Computed values

At the r2SCAN level, Pd5Ta3Te2 (001) in Amm2 shows a r2SCAN molecular adsorption energy of H2S of -0.11 eV. At the r2SCAN level, Pd3NbTe (001) in Pmmn shows a r2SCAN molecular adsorption energy of H2S of -0.10 eV.